DFT results

Compound & Symmetry & System & Functional & Remark & Result \\
\hline
MoSi$_{2}$ & I4/mmm & Sb diffusion by exchange with a vacancy, substitutional on the Si site, paired with a Si vacancy, chemical potentials limited by the elemental phases or spontaneous vacancy formation, competing compounds neglected & RPBE on r2SCAN geometries & the same calculation in r2SCAN missed its lab check; may not be converged with the cell's size; diffusion in real samples may be far faster & diffusion activation energy at the equilibrium vacancy concentration under Mo-rich conditions 1.46 eV; diffusion activation energy at the equilibrium vacancy concentration under Si-rich conditions 2.15 eV \\
Hf & P6$_{3}$/mmc & Cr diffusion by exchange with a vacancy, on the Hf sublattice, in a pair with one Hf vacancy & optB86b-vdW on r2SCAN geometries & the same calculation in r2SCAN missed its lab check on differences between solutes & E$_{a}$ for diffusion, equilibrium c$_{v}$ 3.12 eV; E$_{a}$ for diffusion at constant c$_{v}$ 0.80 eV \\
MoP & P$\bar{6}$m2 & Rh diffusion by exchange with a vacancy, substitutional on the P site, paired with a P vacancy, chemical potentials limited by the elemental phases or spontaneous vacancy formation, competing compounds neglected & optB86b-vdW on r2SCAN geometries & the same calculation in r2SCAN missed its lab check; an upper bound; diffusion in real samples may be far faster & diffusion activation energy at the equilibrium vacancy concentration under Mo-rich conditions 3.29 eV; diffusion activation energy at the equilibrium vacancy concentration under P-rich conditions 4.66 eV \\
TaN & P-6m2 & Os migration by the vacancy mechanism, on Ta's site, paired with a vacancy of Ta, rich limits set by the pure elements or spontaneous vacancies, ignoring other compounds & optB86b-vdW on r2SCAN geometries & the same calculation in r2SCAN missed its lab check; diffusion in real samples may be far faster & diffusion activation energy at the equilibrium vacancy concentration under Ta-rich conditions 6.25 eV; diffusion activation energy at the equilibrium vacancy concentration under N-rich conditions 3.58 eV \\
Ni3Si & Pm-3m & Ru migration by the vacancy mechanism, on Ni's site, paired with a vacancy of Ni, rich limits set by the pure elements or spontaneous vacancies, ignoring other compounds & optB86b-vdW on r2SCAN geometries & the same calculation in r2SCAN missed its lab check; an upper bound; diffusion in real samples may be far faster & diffusion activation energy at the equilibrium vacancy concentration under Ni-rich conditions 2.56 eV; diffusion activation energy at the equilibrium vacancy concentration under Si-rich conditions 1.95 eV \\
Ta2C & P-3m1 & Sn migration by the vacancy mechanism, on Ta's site, paired with a vacancy of Ta, rich limits set by the pure elements or spontaneous vacancies, ignoring other compounds & optB86b-vdW on r2SCAN geometries & the same calculation in r2SCAN missed its lab check; diffusion in real samples may be far faster & diffusion activation energy at the equilibrium vacancy concentration under Ta-rich conditions 8.40 eV; diffusion activation energy at the equilibrium vacancy concentration under C-rich conditions 7.41 eV \\
Os & P63/mmc & Sb migration by the vacancy mechanism, on Os's site, paired with a vacancy of Os & PBEsol on r2SCAN geometries & the same calculation in r2SCAN missed its lab check on differences between solutes & E$_{a}$ for diffusion, equilibrium c$_{v}$ 6.01 eV; E$_{a}$ for diffusion at constant c$_{v}$ 2.53 eV \\
Ta$_{2}$AlC & P6$_{3}$/mmc & Pt diffusion by exchange with a vacancy, on the Al sublattice, in a pair with one Al vacancy & PBEsol on r2SCAN geometries & the same calculation in r2SCAN missed its lab check; diffusion in real samples may be far faster & Q with thermal equilibrium vacancies (relative to bulk Al) 3.77 eV \\